magnesium rhodium silicide (MgRhSi2) (Cmcm), (010) surface, 8.9 Å slab / HSE12s / work function: 3.54 eV
LaIr2Al2, (100) film, about 8 Å thick (on the ordered crystal's own axes), with Ga for the outermost Al / r²SCAN / work function: 3.95 eV
La4Y4Sc (I4/mmm), (100) surface, 10.6 Å film / PBEsol+SOC / work function: 3.02 eV
La4GeSb, (001) film, about 9 Å thick (on the ordered crystal's own axes), with P for the outermost Sb / HSE / work function: 3.08 eV
Y2ZrRh3 (P-3m1), (10-10) surface, 12.2 Å film / r2SCAN+SOC / work function: 2.89 eV
intermetallic Ir2Rh (Immm), (001) surface, 8.1 Å slab / HSE / work function: 4.62 eV
LiZrSe2, (11-20) film, about 11 Å thick / vdW-DF-C09 / work function: 4.25 eV
zirconium palladium silicide (ZrPdSi) (P-62m), (10-10) surface, 5.7 Å slab / r²SCAN / work function: 3.31 eV
intermetallic AgCu2Al (Pmmn), (100) surface, 8.6 Å slab / r²SCAN / work function: 4.78 eV
intermetallic NiZnAl4 (I41/amd), (110) surface, 8.2 Å slab / BEEF-vdW / work function: 4.63 eV
HfZrB4 (P6/mmm), (11-20) surface, 6.3 Å film / HSE / work function: 4.17 eV
Mg3Ir2Ag (P4/mmm), (110) surface, 6.7 Å film / HSE / work function: 4.28 eV
intermetallic Cr5Al (P4/mmm), (110) surface, 6.1 Å slab / GGA-PBEsol (remark: doubtful) / work function: 4.87 eV
L12 AuCu3 (Pm-3m), (311) surface, 4.5 Å film / DFT-LDA / work function: 4.92 eV
intermetallic Li2MgIn (Fm-3m), (110) surface, 14.1 Å slab / HSE / work function: 3.81 eV
Y2CuTe (Cmcm), (010) surface, 11.2 Å film / WC / work function: 3.74 eV
BiCeOS2 (P4/nmm), (100) surface, 8.1 Å slab / GGA-PBEsol / work function: 3.81 eV
Y3RhGa3Sn2 (P-62m), (10-10) surface, 6.2 Å film / DFT-LDA / work function: 3.48 eV
intermetallic GdCuIn (P-62m), (10-10) surface, 12.8 Å slab / r²SCAN / work function: 3.21 eV
L12 NbRh3, (111) surface, 4.4 Å slab / r2SCAN+SOC / work function: 4.83 eV
CuAu-type BiLi, (110) surface, 7.1 Å slab / vdW-DF-C09 (remark: doubtful) / work function: 4.06 eV
HfTi2Ga2 (P4/mbm), (100) surface, 3.6 Å film / SG4 / work function: 4.02 eV
intermetallic IrNiCu4 (P4/mmm), (110) surface, 9.2 Å slab / HSE03 / work function: 4.89 eV
intermetallic Pd3Au2Al (Cmmm), (010) surface, 18.6 Å slab / r²SCAN / work function: 4.92 eV